First-principles data

Y6ZnSi2 in Immm by r²SCAN -> plasma energy 1.31 eV, rms electron group velocity at EF 1.85 ×10⁵ m/s, electrical resistivity times electron MFP 56.9 ×10⁻¹⁶ Ω m², ħω_p,min 1.15 eV, ħω_p (max) 1.39 eV, resistivity–mean free path product along the best axis 49.6 ×10⁻¹⁶ Ω m²
CaMg9Al3 in C2/m, #12 by r²SCAN -> plasma energy 4.84 eV, rms electron group velocity at EF 7.11 ×10⁵ m/s, electrical resistivity times electron MFP 16.1 ×10⁻¹⁶ Ω m², ħω_p,min 4.46 eV, ħω_p (max) 5.44 eV, resistivity–mean free path product along the best axis 13.7 ×10⁻¹⁶ Ω m²
EuMn2O5 in Pbam by r2SCAN+U -> plasma energy 0.30 eV, rms electron group velocity at EF 0.53 ×10⁵ m/s, electrical resistivity times electron MFP 346 ×10⁻¹⁶ Ω m², ħω_p,min 0.26 eV, ħω_p (max) 0.32 eV, resistivity–mean free path product along the best axis 279 ×10⁻¹⁶ Ω m²
Nd3Te4 in I-43d, #220 by r2SCAN+rVV10 -> plasma energy 2.42 eV, rms electron group velocity at EF 3.24 ×10⁵ m/s, electrical resistivity times electron MFP 27.6 ×10⁻¹⁶ Ω m²
TiFe4Rh in F-43m by r²SCAN -> plasma energy 3.20 eV, rms electron group velocity at EF 2.46 ×10⁵ m/s, electrical resistivity times electron MFP 14.3 ×10⁻¹⁶ Ω m², spin polarization P of the electric current 31 %
CaAuGa3 in Cmcm, #63 by r²SCAN -> plasma energy 5.66 eV, rms electron group velocity at EF 8.95 ×10⁵ m/s, electrical resistivity times electron MFP 14.3 ×10⁻¹⁶ Ω m², ħω_p,min 5.39 eV, ħω_p (max) 5.88 eV, resistivity–mean free path product along the best axis 13.2 ×10⁻¹⁶ Ω m²
MgAg6Zn2 in C2/c, #15 by r²SCAN -> plasma energy 7.14 eV, rms electron group velocity at EF 11.4 ×10⁵ m/s, electrical resistivity times electron MFP 11.5 ×10⁻¹⁶ Ω m², ħω_p,min 6.65 eV, ħω_p (max) 7.59 eV, resistivity–mean free path product along the best axis 10.3 ×10⁻¹⁶ Ω m²
Pt3Ga5Ge in C2/c by r²SCAN -> plasma energy 6.20 eV, rms electron group velocity at EF 8.07 ×10⁵ m/s, electrical resistivity times electron MFP 11.1 ×10⁻¹⁶ Ω m², ħω_p,min 5.96 eV, ħω_p (max) 6.41 eV, resistivity–mean free path product along the best axis 10.2 ×10⁻¹⁶ Ω m²
Sr3BO5 in I4/mcm, #140 by r²SCAN -> plasma energy 1.37 eV, rms electron group velocity at EF 1.45 ×10⁵ m/s, electrical resistivity times electron MFP 42.2 ×10⁻¹⁶ Ω m², ħω_p,min 0.98 eV, ħω_p (max) 1.52 eV, resistivity–mean free path product along the best axis 36.1 ×10⁻¹⁶ Ω m²
Ba8Pd2As in P-1 by r2SCAN+rVV10 -> plasma energy 0.99 eV, rms electron group velocity at EF 1.68 ×10⁵ m/s, electrical resistivity times electron MFP 94.5 ×10⁻¹⁶ Ω m², ħω_p,min 0.79 eV, ħω_p (max) 1.14 eV, resistivity–mean free path product along the best axis 74.2 ×10⁻¹⁶ Ω m²
Ti6Mn5Rh in Immm, #71 by r²SCAN -> plasma energy 4.13 eV, rms electron group velocity at EF 3.77 ×10⁵ m/s, electrical resistivity times electron MFP 12.2 ×10⁻¹⁶ Ω m², ħω_p,min 3.90 eV, ħω_p (max) 4.48 eV, resistivity–mean free path product along the best axis 10.4 ×10⁻¹⁶ Ω m²
La5ScAg4 in P4/mmm, #123 by r²SCAN -> plasma energy 3.33 eV, rms electron group velocity at EF 3.64 ×10⁵ m/s, electrical resistivity times electron MFP 17.9 ×10⁻¹⁶ Ω m², ħω_p,min 2.14 eV, ħω_p (max) 3.78 eV, resistivity–mean free path product along the best axis 14.2 ×10⁻¹⁶ Ω m²
Sc5Si2Bi in I4/mcm, #140 by r²SCAN -> plasma energy 1.89 eV, rms electron group velocity at EF 2.06 ×10⁵ m/s, electrical resistivity times electron MFP 31.5 ×10⁻¹⁶ Ω m², ħω_p,min 1.72 eV, ħω_p (max) 1.96 eV, resistivity–mean free path product along the best axis 30.0 ×10⁻¹⁶ Ω m²
Ru6ZnGa5 in Cmmm by r²SCAN -> plasma energy 6.47 eV, rms electron group velocity at EF 5.26 ×10⁵ m/s, electrical resistivity times electron MFP 7.16 ×10⁻¹⁶ Ω m², ħω_p,min 6.22 eV, ħω_p (max) 6.67 eV, resistivity–mean free path product along the best axis 6.83 ×10⁻¹⁶ Ω m²
YMg2Cu2 in P2_1/m, #11 by r²SCAN -> plasma energy 3.99 eV, rms electron group velocity at EF 5.04 ×10⁵ m/s, electrical resistivity times electron MFP 16.9 ×10⁻¹⁶ Ω m², ħω_p,min 3.57 eV, ħω_p (max) 4.38 eV, resistivity–mean free path product along the best axis 14.7 ×10⁻¹⁶ Ω m²
Er2NiSn6 in Cmmm, #65 by r²SCAN -> plasma energy 4.56 eV, rms electron group velocity at EF 7.92 ×10⁵ m/s, electrical resistivity times electron MFP 19.8 ×10⁻¹⁶ Ω m², ħω_p,min 2.66 eV, ħω_p (max) 5.53 eV, resistivity–mean free path product along the best axis 13.6 ×10⁻¹⁶ Ω m²
Ba2Pd6AuGe in C2/m, #12 by r²SCAN -> plasma energy 3.20 eV, rms electron group velocity at EF 5.28 ×10⁵ m/s, electrical resistivity times electron MFP 26.1 ×10⁻¹⁶ Ω m², ħω_p,min 2.70 eV, ħω_p (max) 3.70 eV, resistivity–mean free path product along the best axis 19.4 ×10⁻¹⁶ Ω m²
Sc3RuB7 in Cmcm, #63 by r²SCAN -> plasma energy 2.13 eV, rms electron group velocity at EF 2.42 ×10⁵ m/s, electrical resistivity times electron MFP 31.5 ×10⁻¹⁶ Ω m², ħω_p,min 1.90 eV, ħω_p (max) 2.31 eV, resistivity–mean free path product along the best axis 25.5 ×10⁻¹⁶ Ω m²
BaSrSb2As2 in Pm, #6 by r2SCAN+rVV10 -> plasma energy 2.76 eV, rms electron group velocity at EF 5.56 ×10⁵ m/s, electrical resistivity times electron MFP 40.5 ×10⁻¹⁶ Ω m², ħω_p,min 1.06 eV, ħω_p (max) 3.93 eV, resistivity–mean free path product along the best axis 24.1 ×10⁻¹⁶ Ω m²
YCo3Si2 in Imma by r²SCAN -> plasma energy 2.69 eV, rms electron group velocity at EF 3.63 ×10⁵ m/s, electrical resistivity times electron MFP 26.7 ×10⁻¹⁶ Ω m², ħω_p,min 1.92 eV, ħω_p (max) 3.74 eV, resistivity–mean free path product along the best axis 16.0 ×10⁻¹⁶ Ω m²
VMo4Si3 in I4/mcm, #140 by r²SCAN -> plasma energy 3.03 eV, rms electron group velocity at EF 3.01 ×10⁵ m/s, electrical resistivity times electron MFP 17.8 ×10⁻¹⁶ Ω m², ħω_p,min 2.97 eV, ħω_p (max) 3.14 eV, resistivity–mean free path product along the best axis 17.5 ×10⁻¹⁶ Ω m²
Hf6Ru7Ga16 in Fm-3m by r²SCAN -> plasma energy 2.45 eV, rms electron group velocity at EF 2.75 ×10⁵ m/s, electrical resistivity times electron MFP 25.7 ×10⁻¹⁶ Ω m²
Ba2In5Ga3 in P-4m2 by r²SCAN -> plasma energy 3.33 eV, rms electron group velocity at EF 7.24 ×10⁵ m/s, electrical resistivity times electron MFP 35.4 ×10⁻¹⁶ Ω m², ħω_p,min 1.92 eV, ħω_p (max) 3.85 eV, resistivity–mean free path product along the best axis 27.2 ×10⁻¹⁶ Ω m²
VNi6Rh2 in C2/m, #12 by r²SCAN -> plasma energy 3.57 eV, rms electron group velocity at EF 2.49 ×10⁵ m/s, electrical resistivity times electron MFP 11.1 ×10⁻¹⁶ Ω m², ħω_p,min 3.40 eV, ħω_p (max) 3.88 eV, resistivity–mean free path product along the best axis 10.2 ×10⁻¹⁶ Ω m²